Formula	Space group	Case	Functional	Result
MnCoBi3	Cmmm	-	MACE-MPA-0 (machine-learned potential)	E_f 0.05 eV per atom
VAu	Pm-3m	-	TM	E_f 0.17 eV per atom
BiSbTe3	Cc	-	revTPSS	V/N 33.1 Å3/atom
MgPb2ZnS4	I-4	at 1 GPa	HSE06	calculated Eg 2.08 eV